DFT results

| Formula | Symmetry | Case | Theory | Hydrolysis energy (forming PH3) [eV per H₂O] |
|---|---|---|---|---|
| BaMnPF | P4/nmm | anion: P | r2SCAN meta-GGA | -0.35 |